formula  case  theory  remark  O K-edge XANES peak height (absolute cross section, peak 1 of 2) [Mb]  σ_abs at O K-edge peak 2 of 2 [Mb]
non-crystalline InGaZnO4  O atom (neighbours Ga at 1.80 Å (which has 4 O), Zn at 1.87 Å (4 O), In at 2.20 Å (6 O); 3.53 Å from the defect) at an O vacancy (charge 0; the missing O was bonded to 1 Ga and 2 Zn; nearest metals Zn at 1.8 Å, Zn at 2.4 Å, Ga at 3.5 Å, Zn at 3.6 Å and Zn at 3.6 Å), 1 eV broadening, energy scale calibrated to ZnO's measured peak  LAK with a full core hole on r2SCAN geometries  not checked against measurements; a learned potential made the glass; it may ionize in a larger cell; includes a lasting rearrangement of the glass  0.92  0.84